DFT results

At the r2SCAN+rVV10 level, P-31m BaSb2O6(11-20) on P42/mnm SnO2(101) shows an ideal work of separation of 1.45 J m-2, a smallest cross-interface atomic separation of 2.05 Å and an interface dipole Δ of -1.06 eV.

According to r2SCAN+rVV10, rhombohedral barium hexafluorotitanate (10-10) on monoclinic tantalum oxynitride (100) has an ideal work of separation of 0.764 J m-2, a smallest cross-interface atomic separation of 2.18 Å and an interface dipole Δ of -1.08 eV.

According to r2SCAN+rVV10, trigonal Rb2PtC2(10-10) on rhombohedral alumina(11-23), fit 2 has an ideal work of separation of 0.929 J m-2, a smallest cross-interface atomic separation of 2.56 Å and an interface dipole Δ of -3.13 eV.

At the r2SCAN+rVV10 level, B35 CoSn(10-10) on face-centered cubic gold(100), fit 4 shows an ideal work of separation of 2.63 J m-2, a smallest cross-interface atomic separation of 2.47 Å and a contact potential difference Φ(CoSn) − Φ(Au) of -0.883 eV.